Computed values

ordered ScGa₀.₇₅Al₀.₂₅ [Pmm2] | r²SCAN | electrons per atom (filled shells, Sc 3d) 1.7 | band centre from the Fermi level (filled shells, Sc 3d) -1.32 eV | electrons per atom (filled shells, Ga 4s) 1.2 | band centre from the Fermi level (filled shells, Ga 4s) -6.40 eV | electrons per atom (filled shells, Ga 4p) 2.6 | band centre from the Fermi level (filled shells, Ga 4p) -2.15 eV
Yb5Co4Si14 [P21/c] | r²SCAN | electrons per atom (filled shells, Si 3p) 2.7 | band centre from the Fermi level (filled shells, Si 3p) -3.67 eV
Sc₂RuCu [P4/mmm] | r²SCAN | electrons per atom (filled shells, Sc 3d) 1.9 | band centre from the Fermi level (filled shells, Sc 3d) -2.03 eV | electrons per atom (filled shells, Ru 4d) 7.6 | band centre from the Fermi level (filled shells, Ru 4d) -1.97 eV | electrons per atom (filled shells, Cu 3d) 9.7 | band centre from the Fermi level (filled shells, Cu 3d) -3.46 eV
Sr₂Rh₂Al [C2/c] | r²SCAN | electrons per atom (filled shells, Rh 4d) 8.8 | band centre from the Fermi level (filled shells, Rh 4d) -1.90 eV | electrons per atom (filled shells, Al 3p) 2.1 | band centre from the Fermi level (filled shells, Al 3p) -2.61 eV
KErP₄O₁₂ [P2₁] | r²SCAN | electrons per atom (filled shells, K 3p) 6.0 | band centre from the valence band top (filled shells, K 3p) -10.79 eV | electrons per atom (filled shells, Er 5d) 1.1 | band centre from the valence band top (filled shells, Er 5d) -3.81 eV | electrons per atom (filled shells, P 3p) 1.1 | band centre from the valence band top (filled shells, P 3p) -5.78 eV
Ca₃AgAl₃ [C2/m] | r²SCAN | electrons per atom (filled shells, Ag 4d) 9.8 | band centre from the Fermi level (filled shells, Ag 4d) -5.30 eV | electrons per atom (filled shells, Al 3p) 2.9 | band centre from the Fermi level (filled shells, Al 3p) -1.69 eV
Ti4Cu2O [Fd-3m] | r²SCAN | electrons per atom (filled shells, Ti 3d) 2.9 | band centre from the Fermi level (filled shells, Ti 3d) -1.83 eV | electrons per atom (filled shells, Cu 3d) 9.6 | band centre from the Fermi level (filled shells, Cu 3d) -3.88 eV | electrons per atom (filled shells, O 2p) 4.9 | band centre from the Fermi level (filled shells, O 2p) -7.42 eV
TlCm₃O₆ [Cmc2₁] | r²SCAN | electrons per atom (filled shells, Tl 6s) 0.8 | band centre from the valence band top (filled shells, Tl 6s) -6.45 eV | electrons per atom (filled shells, Tl 6p) 0.8 | band centre from the valence band top (filled shells, Tl 6p) -3.66 eV | electrons per atom (filled shells, Cm 6d) 1.2 | band centre from the valence band top (filled shells, Cm 6d) -3.36 eV